Calculations on Ga2NiY (Cmcm, no. 63) with DFT-r2SCAN yield an enthalpy of formation of -0.69 eV per atom. Calculations on NiRbCsF6 (F-43m, no. 216) with DFT-r2SCAN yield an enthalpy of formation of -2.49 eV per atom. With DFT-r2SCAN, we obtain for CsZnF3 (cesium trifluorozincate) (P6_3/mmc, no. 194) an enthalpy of formation of -2.77 eV per atom. With r2SCAN+rVV10, we obtain for CsCl-type TlBr (Pm-3m) an enthalpy of formation of -0.95 eV per atom. Experimentally, TlBr (Pm-3m) has a formation enthalpy of -41.27 kcal/mol, or -0.8948 eV/atom (298 K). Calculations on Hf3CsSb2 (P4/mmm, no. 123) with r2SCAN+rVV10 yield an enthalpy of formation of -0.55 eV per atom. Calculations on Rh5Ce4Sr (Cmcm, no. 63) with DFT-PBE yield an enthalpy of formation of -0.65 eV per atom. Calculations on Ti5N6 (C2/m, no. 12) with DFT-r2SCAN yield an enthalpy of formation of -1.79 eV per atom. With DFT-r2SCAN, we obtain for RhOsLa2Ge2 (P-4m2, no. 115) an enthalpy of formation of -0.76 eV per atom. Calculations on TaAlCa2O6 (R-3, no. 148) with DFT-r2SCAN yield an enthalpy of formation of -3.35 eV per atom. Calculations on Y2CaS4 (Fd-3m, no. 227) with DFT-r2SCAN yield an enthalpy of formation of -2.38 eV per atom. With r2SCAN+U, we obtain for MoBi2O6 (Fmm2, no. 42) an enthalpy of formation of -1.70 eV per atom. With DFT-r2SCAN, we obtain for Al3ScO6 (R3, no. 146) an enthalpy of formation of -3.39 eV per atom. With HSE06+D3, we obtain for NbBrCl (F-43m, no. 216) an enthalpy of formation of -1.13 eV per atom. Calculations on Nb9Y (P4/nmm, no. 129) with DFT-PBE yield an enthalpy of formation of 0.05 eV per atom. With r2SCAN+rVV10, we obtain for Al2MgSe4 (R-3m, no. 166) an enthalpy of formation of -1.05 eV per atom. Calculations on Ru2AcB2 (Fddd, no. 70) with DFT-PBE yield an enthalpy of formation of -0.45 eV per atom. Calculations on CoTe (cobalt monotelluride) (P6_3/mmc, no. 194) with DFT-r2SCAN yield an enthalpy of formation of -0.04 eV per atom. Experimentally, it has a formation enthalpy of -37.6 kJ/mol (NiAs type, 298 K). Calculations on Y5Pd2Cd (I4/mcm) with DFT-r2SCAN yield an enthalpy of formation of -0.56 eV per atom. With r2SCAN+D4, we obtain for AgSb2Te4 (R3m, no. 160) an enthalpy of formation of -0.04 eV per atom. Calculations on CdNi4La (F-43m, no. 216) with DFT-r2SCAN yield an enthalpy of formation of -0.22 eV per atom. Calculations on ZnCuAgCl4 (Pc, no. 7) with DFT-PBEsol yield an enthalpy of formation of -0.75 eV per atom. Calculations on WO3 (tungstic oxide) (Pnma, no. 62) with r2SCAN+rVV10 yield an enthalpy of formation of -2.26 eV per atom. Experimentally, WO3 (monoclinic, P21/c) has a formation enthalpy of -842.7 kJ/mol, or -2.184 eV/atom (298 K). Calculations on 2H-silver gallate (P6_3/mmc, no. 194) with r2SCAN+rVV10 yield an enthalpy of formation of -1.47 eV per atom. Calculations on NaYO2 (R-3m) with DFT-r2SCAN yield an enthalpy of formation of -3.06 eV per atom.